Formula	Case	Functional	Remark	Result
In at the Rh/TiN coincidence phase boundary with (111) planes facing each other and Ti-terminated TiN	1.00 nm² of interface per solute atom, surface cell ratio 16:13, relative rotation 13.9°, residual TiN strain -0.4% / -0.4%	r2SCAN	not checked against measurements; an idealized interface, with no sites tried inside the TiN; the conductor would break within itself first	free-surface segregation energy from a substitutional site in bulk Rh (negative if bound) (solute on the Rh fracture surface) -1.44 eV
Ag at the Σ9 (114)[1-10] symmetric tilt grain boundary in fcc Rh	one solute atom per 1.23 nm²	r2SCAN	not checked against measurements; the host has moments that may be an artifact; the fracture surfaces are metastable	free-surface segregation energy from a substitutional site in bulk Rh (negative if bound) (solute left where the cleavage finds it) -0.76 eV
P at the coincidence interface of Rh(111) with Ti(0001)	one solute atom per 1.00 nm², matched at 16:13 surface cells, rotated by 13.9°, Ti strained by 1.6% and 1.6%	r2SCAN	not checked against measurements; an idealized interface, with no sites tried inside the Ti; the conductor would break within itself first	free-surface segregation energy from a substitutional site in bulk Rh (negative if bound) (solute on the Rh fracture surface) -1.88 eV
Zr at the coincidence interface of Rh(111) with Si-terminated 3C-SiC(111)	one solute atom per 0.75 nm², matched at 4:3 surface cells, rotated by 30°, SiC strained by 0.7% and 0.7%	r2SCAN	not checked against measurements; an idealized interface, with no sites tried inside the SiC; the conductor would break within itself first	free-surface segregation energy from a substitutional site in bulk Rh (negative if bound) (solute on the Rh fracture surface) -0.42 eV